Crystal	Case	Functional	Remark	log10 of the rate constant from the adsorbed state in s⁻¹ at 250 °C
amorphous SiO2 surface with an OH density of 4.1 nm⁻²	reaction [C11H19O2]* + Ru(EtCp)2 → EtCp* + [C11H19O2]Ru(EtCp) (Ru(EtCp)2 = bis(ethylcyclopentadienyl)ruthenium) at a full inhibitor layer of 2,2,6,6-tetramethyl-3,5-heptanedione (enol) (bound by Hthd + OH* → C11H19O2* + H2O; 1.4 per nm²), surface cell area 1.45 nm², p = 10 Pa	transition-state theory on HSE06-D3(BJ)//r2SCAN+rVV10	not checked against measurements; a structure isn't fully relaxed; from a constrained structure, not a true saddle; one patch of a glass that a learned potential made; the reference layer relaxed to a lower form; the slab has a lower form; with estimated vibrations	-73.1